Simulation summary

According to r2SCAN, As<sub>N</sub> in Al<sub>7</sub>BN<sub>8</sub> (Cm) (ordered alloy structure, 2a position with a local environment of 1 B and 3 Al, site–neighbour distances averaging 1.83 Å) (remark: this charge state isn't settled) has an As local moment for q = +1 (PAW sphere) of 0.31 Bohr magnetons.